When Cs₅HBrF₃ in Cm, no. 8 is calculated with DFT-PBEsol, the atomic volume is 31.3 Å³ per atom. When TaKAs₂ in I4̄2d, no. 122 is calculated with r2SCAN+SOC, the computed minimum direct band gap is 0.881 eV. We ran DFT (LDA) on Sc₄Sb₂AsTe in Cmmm, no. 65 (remark: doubtful: it includes the strain energy of another functional's geometry) and found that its ΔH_f is -1.21 eV per atom. When SnMg₂Cs₄Si in Amm2, no. 38 is calculated with DFT-r2SCAN, the average electron effective mass is 0.32 m_e. We ran DFT-r2SCAN on WHfS₂Te₂ in P3m1, no. 156 and found that its density of states N(E) averaged over approximately E_F ± 0.2 eV is 0.242 states/eV per atom. When HfSTe in R3̄m, no. 166 is calculated with r2SCAN+D3(BJ) (remark: without LO-TO splitting), the highest Γ-point phonon frequency is 297 cm^-1. When InCuBa in P6̄m2, no. 187 is calculated with PET-MAD-S 1.6 (machine-learned potential), the ΔH_f is -0.25 eV per atom. When PbAlSc₃ in Pm3̄m, no. 221 is calculated with PET-OMAD-S (machine-learned potential), the bulk modulus is 51 GPa.